Computed values

We ran DFT-LDA on an atomically thin sheet of ordered Cd₀.₅Zn₀.₅ClBr in Cm, no. 8 (1-layer-thick film) and found that its cleaving energy is 0.13 J m⁻².
We ran GGA-PBEsol on a neutral vanadium vacancy (6-fold site) in Ta₃V₃B₄ in P2/m, no. 10 (30-atom simulation cell, with respect to the elemental phases) and found that its formation energy E_f is 5.23 eV.
We ran revPBE on ScHfAg₂ in P4/mmm, no. 123 and found that its DOS within ~0.4 eV of E_F is 1.073 states/eV per atom.
When BaNCSI in P2₁/m, no. 11 is calculated with GGA-PBEsol, the harmonic average of the effective mass of holes over crystal directions is 0.923 m0.